Computed values

## BN (space group P6̄m2, #187), two-dimensional crystal, 1 layer thick
HSE06@PBE results
ionization potential: 6.64 eV

## Mg₂SnO₄ (100) (space group Pbam, #55), film 10.4 angstroms in thickness
PBE+D3 results
ionization potential: 6.53 eV

## monoclinic Ga₂O₃ (100), film 18.2 angstroms in thickness
GGA-PBE results
ionization potential: 7.04 eV

## Hf₂Sn₂S₃Se₅ (space group Cm, #8), two-dimensional crystal, 1 layer thick
PBE+D3(BJ) results
remark: doubtful
ionization potential: 5.97 eV

## BiSbTe3 (space group C2/m), sheet, 1 layer
HSE06@PBE results
ionization potential: 5.29 eV

## BaNCSCl (space group P21/m), (010) surface, 4.6 Å film
GGA-PBEsol results
ionization potential: 6.48 eV

## Si₂GeSn (112̄0) (space group P3m1, #156), 8.2-Å-thick slab passivated with hydrogen
DFT-LDA results
ionization potential: 4.89 eV

## Ag2O3 (space group Fdd2), (010) surface, 12.9 Å film
PBE+D3 results
ionization potential: 6.93 eV